Computed values

r²SCAN run on rhombohedral barium titanate, bromine-for-oxygen substitution (remark: this charge state isn't settled) finished: nearest-neighbour Br–Ti distance, charge state 0 = 2.39 angstrom, displacement of Br from the lattice site in charge state 0 = 0.04 angstrom